Ba$_{4}$Fe$_{4}$O$_{9}$F$_{2}$ (#5) by r2SCAN -> ρ 5.97 g/cm^3, cohesive energy 5.38 eV per atom
K$_{4}$Ni$_{3}$O$_{7}$ (#5) by r²SCAN+U -> average volume per atom 16.4 Å³ per atom